Formula  Symmetry  Method  Result
monoclinic Ca2NiWO6  P2_1/c, #14  derived from displacements and Berry phases for the dielectric response (r2SCAN+U)  average polar-mode frequency ⟨ω⟩ 259 cm⁻¹
hexagonal Sc2Al  P6_3/mmc, #194  r2SCAN, at 300 K with vibrations  equilibrium volume at 300 K (r2SCAN + phonons) 21.52 Å3/atom